First-principles data

compound & system & functional & remark & interstitial B energy relative to the most stable B site there [eV] \\
\hline
B diffusion along the coincidence interface of Mo(110) with Si-terminated 3C-SiC(111) & 6:5 coincidence cell, rotation angle 19.5°, SiC strained by 2.3% and 0.2% & RPBE & the same calculation in r2SCAN missed its lab check; an idealized interface; some host atoms leave their sites in the lowest form & 0.00 \\